Compound  Symmetry  Theory  CBM effective mass [m0]
LaYTa2O8  P2  r²SCAN+D3(BJ)  1.68